* alpha-cristobalite SiO<sub>2</sub> (101) surface carrying 4.9 × 10¹⁴ single silanols/cm², band of the antisymmetric deformation of CH3 bonded to N (the lower in wavenumber of 2 such; one mode per cell) at the reacting site before the step O-Hf(NEtMe)(OH)2* + H2O → O-Hf(OH)3* + HNEtMe (earlier: Hf(NEtMe)4 binds at O-H and loses NEtMe as HNEtMe, then H2O replaces the grafted group's NEtMe with OH, releasing HNEtMe (twice)), lateral cell size 1.6 nm²: PBEsol (remark: such values missed their lab check in r2SCAN+rVV10) ν̃_harm 1391 cm-1
* pristine copper (100) substrate, surface Cu atom (bonded to 8 Cu, and to Zr of the adsorbate; 0.3 Å below the adsorbate-free surface's top heavy atom) beside intact adsorbed ZrCl4, surface coverage 0.99 nm⁻²: RPBE ΔSCF on r2SCAN+rVV10 geometries (remark: its lab check passed, but had no case like this) BE(Cu 2p3/2) relative to the Fermi edge with single-line experimental calibration 933.25 eV, E<sub>B</sub>(Cu 2p3/2) − E<sub>B</sub>(substrate Cu 2p3/2) 0.44 eV
* wurtzite AlN in P6<sub>3</sub>mc, calcium–hydrogen complex (Ca<sub>Al</sub>–H<sub>i</sub>), charge -1, spin 1/2, about Cs symmetry, nucleus: Al with 4 N at 1.85 to 1.94 Å and 1 H at 2.00 Å, 2.0 Å from the atom with the most spin, mean of 2 alike: PBEsol on HSE06 geometries (remark: this charge is never the stable one) ²⁷Al nuclear quadrupole coupling constant (NQCC) 2.22 MHz, N↑ − N↓ in the atom's Voronoi cell 0.005 electrons
* hexagonal La<sub>2</sub>O<sub>3</sub> in P-3m1, lithium substitutional on lanthanum: r2SCAN with HSE06 band edges (remark: r2SCAN misplaces the host's 4f levels; the host's gap may be too narrow; the carriers probably lie mostly on the host's atoms) transition level ε(0/−2) measured from the VBM 1.36 eV, transition level ε(0/−2) measured down from the CBM 3.92 eV
* reaction Ru(chd)(CO)3* → Ru(chd)(CO)2* + CO* on Al-terminated RuAl(100) precovered with 22.3 Ru per nm², 1.61 nm² cell, chd: 1,3-cyclohexadiene: harmonic transition-state theory on r2SCAN+rVV10//rev-vdW-DF2 (remark: the same calculation in rev-vdW-DF2 missed its lab check on clean surfaces' barriers; the barrier may be too high, as the path starts above the reactants' lowest state; may include the slab's own magnetism; the search may have missed a lower arrangement of the layer; may be too fast, as any rise to the separated fragments isn't counted) reactive sticking coefficient at 300 °C (log10) 0.0
* α-Al2O3 in R-3c, interstitial Au, in its lowest form at each charge: HSE06 (remark: a doubtful state; not checked against measurements) CTL (+1/-1) referenced to the valence band edge, cell volume changed hydrostatically by -1.5% 5.793 eV, CTL (+1/-1) referenced to the valence band edge, cell volume changed hydrostatically by +1.5% 5.737 eV, ε(+1/-1) − E<sub>VBM</sub> at -2% biaxial (001) strain 5.826 eV, ε(+1/-1) − E<sub>VBM</sub> at +2% biaxial (001) strain 5.392 eV, thermodynamic transition level (+1/-1) relative to the valence band maximum, uniaxial stress along [100] giving -1% strain, energetically preferred orientation 5.758 eV, thermodynamic transition level (+1/-1) relative to the valence band maximum, uniaxial stress along [100] giving +1% strain, energetically preferred orientation 5.677 eV
* amorphous multicomponent oxide with In, Ga and Zn cations in a mole ratio of 1:4:1, Ga atom (bonded to 4 O; 2.62 Å from the defect) at interstitial H (charge -1; as H on metal; nearest metals Zn at 1.7 Å, Zn at 1.7 Å, Ga at 2.6 Å, Ga at 3.1 Å and In at 3.3 Å): r2SCAN (remark: not checked against measurements; a learned potential made the glass; usually not the lowest form at this charge; without the cell's charged background, about 0.2 eV higher per unit of positive charge; with the core hole its sign may differ) initial-state Ga 1s binding energy relative to the average for gallium in the defect-free film 0.30 eV, initial-state Ga 1s core-level binding energy shift relative to the same atom in the defect-free structure 0.14 eV
* shorted capacitor of polar (Pca21) Hf0.5Zr0.5O2 (001) on Ti-ended TiN(111) and under Ta(110), 8 cation planes thick, ordered alloy, rock-salt TiN and bcc Ta strained to fit the film, abrupt single-domain model, polarization counted from cubic fluorite, polarized toward the top interface: r2SCAN+rVV10 (remark: the same calculation in HSE06 missed its lab check) electron Schottky barrier height with polarization pointing away from the interface 1.00 eV, Schottky barrier for electrons Φ<sub>Bn</sub> (P toward the contact) 1.72 eV, p-type SBH (polarization away from the interface) 3.63 eV, hole Schottky barrier height with polarization pointing toward the interface 2.91 eV
* V-doped Ge (Fd-3m, 6.8×10²⁰ cm⁻³, 1.56 at.% substitutional V), neutral dopants arranged periodically, fixed undoped r2SCAN cell, without spin-orbit interaction, E<sub>c</sub> evaluated at L: TASK on r2SCAN geometries (remark: not checked against measurements) average energy of the spin-majority V d-derived level within the conduction band, referenced to the valence-band maximum 1.12 eV, E<sub>d</sub>,min − E<sub>V</sub> for the majority-spin V d level in the conduction band 0.78 eV, top of the spin-majority V d-derived band in the CB, measured from the VBM 1.46 eV, occupancy of the V d level in the conduction band, majority spin 0.0 %, PDOS weight on V of the majority-spin V-d conduction-band level 52 %
* wurtzite GaN in P63mc, B on Ga's site next to Ca on Ga's site, charge 0, spin 1/2, about Cs symmetry, nucleus: Ga with 4 N at 1.93 to 1.96 Å, 1.96 Å from the atom with the most spin: PBEsol on HSE06 geometries (remark: the isotropic part lacks core polarization) gallium-69 contact hyperfine constant -78.0 MHz, ⁶⁹Ga anisotropic hyperfine parameter b (A∥ = a + 2b) 3.06 MHz
* hydroxyl-covered monoclinic HfO<sub>2</sub>(-111) with OH densities of 2.3 nm⁻² (terminal) and 2.3 nm⁻² (bridging), Cl atom (bonded to Al, and to Hf of the surface) of intact adsorbed AlMeCl2, surface coverage 0.76 nm⁻²: r2SCAN ΔSCF on r2SCAN+rVV10 geometries (remark: its lab check passed, but had no case like this; a bond of the surface opens) Cl 2p3/2 binding energy (referenced to the vacuum level of the adsorbate-free surface, calibrated to one measured line) 203.75 eV
* Ru(acac)3* ⟶ Ru(acac)2* + acac* over Ru(10-15) at a precoverage of 5.9 CO nm⁻², 1.69 nm² cell, acac: acetylacetonate: r2SCAN+rVV10//rev-vdW-DF2 (remark: the same calculation in rev-vdW-DF2 missed its lab check on clean surfaces' barriers; any barrier to entering the layer is left out) saddle-point energy with respect to the gaseous reactant -4.77 eV
* bare W(100), one impact of a neutral 25 eV He atom, incident along the normal, on a line that passes 1.81 Å from W at the top and 1.89 Å from W at the top, slab at 0 K, depths below the host's highest atom, negative above it: r2SCAN molecular dynamics (remark: one trajectory, not a mean) projectile depth at 12.2 fs 0.87 Å, projectile depth at 14.5 fs 1.48 Å, projectile depth at 24.6 fs 3.88 Å, projectile depth at 38.6 fs 3.09 Å, projectile depth at 75.2 fs 3.90 Å, projectile depth at 122.8 fs 1.69 Å
* the aqueous cleavage of the Si-O bond of Si(OH)3-OSi(CH3)3 (a cluster model of a silylated oxide or low-k film) by HF with H3O⁺, 3 further explicit waters, etchant at 1 mol/L, its parts already together, associative path: ωB97M-V/SMD//B3LYP-D4 (remark: this method missed its lab check) ΔE<sub>elec</sub> of the adduct intermediate Int3 vs. separated reactants -55.1 kJ mol⁻¹, electronic energy ΔE of transition state 4 (Si–O bond rupture) referenced to the free reactants -42.1 kJ mol⁻¹, electronic energy of the product complex relative to the isolated reactants -62.2 kJ mol⁻¹
* Pca21 Hf<sub>0.5</sub>Zr<sub>0.5</sub>O<sub>2</sub> with Se replacing 3.12% of the anions, unstressed, one Hf<sub>16</sub>Zr<sub>16</sub>O<sub>62</sub>Se<sub>2</sub> SQS, uniform polarization inversion, polar → tetragonal → reversed polar: HSE06 on r2SCAN+rVV10 geometries (remark: the tetragonal structure is distorted) calculated bandgap (at the transition state) 3.44 eV
* amorphous InGaZnO4 of low density (4.75 g/cm³), O atom (neighbours Ga at 1.89 Å (which has 5 O), Zn at 1.97 Å (4 O), In at 2.04 Å (5 O)), defect-free, quenched sample 7, 1 eV broadening, energy scale calibrated to ZnO's measured peak: LAK with a full core hole on r2SCAN geometries (remark: such values missed their lab check; a learned potential made the glass) location of the 5th of 5 maxima in the O K-edge absorption cross-section 544.6 eV
* interstitial B at the Σ5 (310)[001] STGB in CaF2-type NiSi<sub>2</sub>, one impurity atom per 0.92 nm²: r2SCAN (remark: not checked against measurements; on the faces it's nearly two separate defects; the fracture surfaces are metastable; the cut leaves faces that lie above the crystal's plain ones) free-surface minus interface segregation energy per solute atom (Rice-Wang, negative = embrittling), with the most stable site on either fracture surface -0.22 eV, change in work of separation per unit area (solute at its most stable site on either fracture surface) -0.04 J m-2
* CoO(Me-amd)* → CoO* + Me-amd* over Co(0001), Me-amd: N,N'-dimethylacetamidinate: harmonic transition-state theory on rev-vdW-DF2 (remark: this method missed its lab check on barriers; the saddle has no imaginary mode on a rigid slab) log10 of the forward rate coefficient in s⁻¹ at 200 °C 4.6, log10 of the forward rate coefficient in s⁻¹ at 300 °C 5.9, log10 of the forward rate coefficient in s⁻¹ at 400 °C 6.9, log10 k<sub>b</sub> (s⁻¹ per site, unit coverages) at 300 °C 9.2
* Pt in Fm-3m, Re on Pt's site next to a vacancy of Pt, in the lowest form on its migration path: PBEsol (remark: this method missed its lab check) Ω<sub>rel</sub> -7.6 Å3
* SiHF* on Si-terminated HfSi(210) (cell axes b < c < a): RPBE//rev-vdW-DF2 (remark: the same calculation in rev-vdW-DF2 missed its lab check) ΔE<sub>form</sub> with HF, SiH<sub>4</sub> and H<sub>2</sub> gases as the energy reference -1.14 eV
* gaseous Ga(allyl), name: (allyl)gallium: binary-encounter-Bethe (BEB) theory on G0W0 levels//ωB97X-D3(BJ) (remark: this method missed its lab check) peak total electron-impact ionisation cross-section 12.0 Å²
* the reaction Nb(CH3)3Cl2* → Nb(CH3)3Cl* + Cl* on Si-terminated NbSi2(10-12) precovered with 13.7 Si per nm², 1.53 nm² cell: r2SCAN+rVV10//rev-vdW-DF2 (remark: the same calculation in rev-vdW-DF2 missed its lab check on clean surfaces' barriers; the layer has a lower arrangement that the search missed; the barrier may be too high, as the path starts above the reactants' lowest state) saddle-point energy with respect to the gaseous reactant -0.14 eV, transition-state destabilisation relative to the clean surface, both energies referenced to the gas (positive = less stable) 1.28 eV
* GaSb:Ge (F-43m, N_Ge = 5.5×10²⁰ cm⁻³, 3.12% of Sb sites), non-SOC calculation, ordered array of charge-neutral dopants, undoped r2SCAN+rVV10 cell parameters: LAK on r2SCAN geometries (remark: not checked against measurements) free holes per dopant 1
* gas-phase dissociative electron attachment e⁻ + WCl5(OtBu) → WCl5⁻ + OtBu: ωB97M-V//ωB97X-D3(BJ) (remark: not checked against measurements; far from the other functionals) minimum energy thermochemically required for the reaction at 0 K -0.77 eV